* RbK2I3 (P-3m1): PET-OMat-S (machine-learned potential) volume 48.4 Å³ per atom